With DFT-LDA, we obtain for an NbOI2-type monolayer of NbOCl2 (at -2% strain along the halogen-bridged axis with the other axis held, in a form with the cell's two metals shifted opposite ways, on the polar form's lattice) (remark: not checked against measurements) an energy relative to the polar phase of 3.55 meV per 8-atom cell.